Simulation summary

Within GAM, In4AlAsN2Sb2 (Cm, no. 8) (remark: doubtful: it includes the strain energy of another functional's geometry) is found to have an alloy formation enthalpy from the Cm parent compounds In4AlAs3Sb2 and In4AlN3Sb2 of 89.44 meV/atom.
In4AlAs2NSb2 (Cm, no. 8) was studied in hybrid DFT (HSE06) (remark: doubtful: it includes the strain energy of another functional's geometry), where its alloy formation enthalpy from the Cm parent compounds In4AlAs3Sb2 and In4AlN3Sb2 equals 88.53 meV/atom.